Computed values

clausthalite (lead selenide), Sn dopant on a Se site / r²SCAN+rVV10 with HSE06 band edges (remark: a further charge may be stable; a lower state may be missing; this method missed its lab check) / lowest stable charge state q: -2 e